Computed values

- (101)-oriented alpha-cristobalite SiO2 with a silanol number of 4.9 OH/nm2 (all single silanols), reaction O-H* + BCl3 + MeNH2 → O-BCl2* + MeNH2·HCl (first ligand exchange), calculated in a cell of 1.63 square nanometers: r2SCAN+rVV10 (remark: the saddle covers only a later part of the step; charges from the smooth valence density) net Bader charge of the reacting O at the TS -1.63 e, net Bader charge of the reacting H at the TS 0.54 e, net Bader charge of the reacting B at the TS 2.13 e, net Bader charge of the reacting Cl at the TS -0.68 e, net Bader charge of the reacting N at the TS -1.26 e